bare non-crystalline Al2O3, surface Al atom (bonded to 4 O, and to O of the adsorbate; 1.1 Å below the adsorbate-free surface's top heavy atom) beside intact adsorbed acetic acid, adsorbed at an areal density of 0.90/nm²
functional: HSE06 ΔSCF on r2SCAN+rVV10 geometries
remark: one small patch, and a learned potential made the glass; at best metastable, as a reacted form is lower
core-level Al 2p3/2 binding-energy shift (relative to the substrate's own line): 0.38 eV